{"formula": "otherwise clean Si(001)-(2×1) surface", "case": "reaction Al(CH3)2* → AlCH3* + CH3* (decomposition of an adsorbed fragment; the group's CH3 moves to a surface Si atom that is three or more bonds from its site, and its Al atom bonds to a surface Si atom that is two bonds from its site) at the two atoms of one dimer (Si-Al(CH3)2 and Si-CH3), 2.36 nm² surface cell", "xc": "transition-state theory on rev-vdW-DF2//r2SCAN+rVV10", "remark": "r2SCAN+rVV10 missed its lab check on barriers; a state with two lone dangling bonds may have a lower, spin-polarized form; the reference surface relaxed to a lower form", "log10 k (k in s⁻¹) at 400 °C": 10.3, "log10 k (k in s⁻¹) at 600 °C": 10.7, "log10 k (k in s⁻¹) at 800 °C": 11.0, "log10 k (k in s⁻¹) at 1000 °C": 11.1}
{"formula": "amorphous SiO2 with 4.1 F per nm²", "case": "etch step (*O)2SiF2 + F(g) → (*O)SiF3 + *O• (F• breaking the Si-O back bond, from the Si side), at a site where one Si atom starts bonded to F at 1.56, F at 1.58, O at 1.60, O at 1.61 Å, 1.45 nm² cell", "xc": "transition-state theory on r2SCAN+rVV10", "remark": "this method missed its lab check on barriers; one patch of a glass that a learned potential made; one site of one small amorphous model; semilocal DFT tends to lower or remove radicals' barriers; the surface is metastable, as it has a lower form", "base-10 logarithm of the forward rate constant in s⁻¹ at 25 °C, with the adsorbed state as the initial state": 10.8, "base-10 logarithm of the forward rate constant in s⁻¹ at 250 °C, with the adsorbed state as the initial state": 11.3, "base-10 logarithm of the forward rate constant in s⁻¹ at 600 °C, with the adsorbed state as the initial state": 11.6}